DFT results

According to DFT (r2SCAN), F10 Sr1 Zr2 (C2/c, no. 15) has a V/N of 15 Å³/atom.
According to DFT (r2SCAN), Ca1 Pt2 Y1 (Pmn21, no. 31) has a shortest Pt–Pt distance of 2.81 Å, an Y–Pt nearest-neighbor distance of 2.89 Å and a Ca–Pt nearest-neighbor distance of 3.00 Å.